| formula | case | theory | shortest bond length O-Ti [Å] | longest bond length O-Ti [Å] |
|---|---|---|---|---|
| fluorinated anatase TiO2(101), with 5.2 terminal F and 5.2 bridging F per nm² | surface O atom (bonded to 3 Ti; 2.0 Å below the surface's top heavy atom; one of 6 alike) | r²SCAN+rVV10 | 1.93 | 2.00 |